Simulation summary

* GeSiC (Cm, #8), neutral silicon monovacancy (next to 1 C), 36-atom host supercell, chemical potentials taken from the elemental phases: DFT-PBEsol E_form 0.58 eV